DFT results

low-cristobalite SiO₂(101) carrying 4.9 single (Q³) SiOH groups per 100 Å², reaction O-SiH2(NHtBu)* + N2O → O-SiH(NHtBu)(OH)* + N2 (oxidant's insertion; following O-H* + SiH2(NHtBu)2 → O-SiH2(NHtBu)* + tBuNH2; the grafted Si is bonded to one O of the surface), A_cell = 1.63 nm² by r2SCAN+rVV10 => zero-point energy correction to the activation barrier from the adsorbed state -0.12 eV, ΔZPE (separated reactants → transition state) -0.09 eV, zero-point energy correction to the adsorption energy before reaction 0.03 eV, ΔZPE (separated reactants → separated products) 0.04 eV
amorphous Si₃N₄ substrate covered with NH₂ at 4.3 per nm² and NH at 4.3 per nm², etch step (*N)2SiF2 + HF(g) + H2O(g) → (*N)SiF3 + *NH + H2O(g) (HF breaking the Si-N back bond, with H2O as the proton's relay; once the site has reacted with 1 HF), Si site with initial bond lengths Si-F 1.59, 1.60 Å and Si-N 1.71, 1.73 Å, breaking the 1.71 Å bond, 1.16 nm² cell by r2SCAN+rVV10 (remark: a proton is already shared or passed in the adsorbed state; one patch of a glass that a learned potential made; one site of one small amorphous model; the surface is metastable, as it has a lower form) => ZPE correction to the activation energy from the adsorbed state -0.16 eV, change in zero-point energy on co-adsorption of the two molecules before they react 0.22 eV
YF₃(010), ligand transfer F* + Sn(acac)2 → acac* + SnF(acac), which hands acac to a top Y atom (originally bonded to 8 F), 1.66 nm² slab cell by r2SCAN+rVV10 => zero-point correction to the activation barrier (from an intermediate) -0.01 eV, ΔZPE of the transition state relative to the separated reactants -0.02 eV, zero-point correction to the adsorption energy before reaction -0.01 eV, ΔZPE of reaction (separated reactants → separated products) -0.01 eV
uncovered Cu(111) surface, reaction AlCl3 → AlCl2* + Cl* (dissociative adsorption), in-plane supercell area 0.88 nm² by r2SCAN+rVV10 (remark: the saddle covers only part of the step) => zero-point energy correction to the activation energy from the adsorbed state -0.01 eV, ZPE(TS) − ZPE(separated reactants) -0.01 eV
Si(100)-(2×1), with one H on each dimer atom, reaction Si-H* + AlMe3 → Si-Me* + AlHMe2 (ligand's swap with surface hydrogen), 1.18 nm² cell by r2SCAN+rVV10 => zero-point energy correction to the activation barrier from the adsorbed state 0.04 eV, ΔZPE (separated reactants → transition state) 0.08 eV, zero-point energy correction to the adsorption energy before reaction 0.04 eV, ΔZPE (separated reactants → separated products) -0.01 eV
otherwise H-covered Ge(110), reaction GeH3* + H* → GeH2* + H2(g) (elimination from an adsorbed fragment; the group's H leaves with the other site's H) at two bonded surface atoms (Ge-GeH3 and Ge-H), 1.36 nm² cell by r2SCAN+rVV10 => ZPE correction to the barrier -0.09 eV
hydroxylated rutile-phase SnO₂(110) bearing 4.7 terminal and 4.7 bridging OH groups per nm², reaction O-H* + InMe3 → O-InMe2* + CH4 (first ligand exchange), in-plane supercell area 1.29 nm² by r2SCAN+rVV10 (remark: other bonds change too; sensitive to the slab's thickness) => zero-point energy correction to the activation energy from the adsorbed state -0.06 eV, ZPE(TS) − ZPE(separated reactants) -0.03 eV, ΔZPE of reaction (separated reactants → separated products) 0.04 eV
uncovered Al(111) surface, reaction SiH4 → SiH3* + H* (dissociative adsorption), in-plane supercell area 1.10 nm² by r2SCAN+rVV10 => zero-point energy correction to the activation energy from the adsorbed state -0.07 eV, ZPE(TS) − ZPE(separated reactants) -0.05 eV, zero-point energy correction to the adsorption energy before reaction 0.02 eV, change in the product's energy relative to the separated reactants on including ZPE -0.05 eV
clean Si(001)-2×1, strained by +3.0% in its plane, reaction In (second layer) + Si (top layer) → In (top layer) + Si (second layer) (direct exchange between the top two layers; the two bonded atoms swap places directly, with no adatom or vacancy to help), 2.51 nm² cell by r2SCAN+rVV10 (remark: a bare dimer is flat rather than buckled in some state; its electronic state is in doubt; on this stretched face a flat dimer may be lower) => ZPE correction to the barrier -0.03 eV
bare Pt(111), reaction OMe* + H* → MeOH (ligand's removal by adsorbed hydrogen; following MeOH → OMe* + H*), 1.07 nm² cell by r2SCAN+rVV10 (remark: its electronic state is in doubt) => ZPE correction to the barrier 0.01 eV, zero-point vibrational energy (ZPVE) correction to the reaction energy for forming the separated products 0.15 eV
bare zinc-blende ZnS(110), etch step *SH + *SH → *S + H2S(g) (H2S forming from SH and a neighbouring SH; once the site has reacted with 2 HCl), 1.22 nm² cell by r2SCAN+rVV10 (remark: the initial surface may have a lower form; the path doesn't form the gaseous product; the saddle covers only a later part of the step) => ΔZPE of the barrier -0.14 eV
Si0.5Ge0.5(100)-(2×1), with one F on each dimer atom, etch step F2(g) → F (on a further Ge) + F (on its neighbour Ge and a further Ge), with the surface's Ge-Ge parted (the first reaction of F2 near the Si-Ge back bond of (*Ge)2SiF2; once the site has reacted with 1 F2), near the site: one Ge atom starts bonded to Si at 2.37, Ge at 2.43, Ge at 2.44, Ge at 2.44 Å, 1.22 nm² cell by r2SCAN+rVV10 (remark: one random arrangement of the alloy) => zero-point correction to the activation barrier from the adsorbed state -0.02 eV, ΔZPE of the transition state relative to the separated reactants 0.01 eV, zero-point correction to the adsorption energy before reaction 0.02 eV, zero-point correction to ΔEr, infinitely separated reactants to product 0.03 eV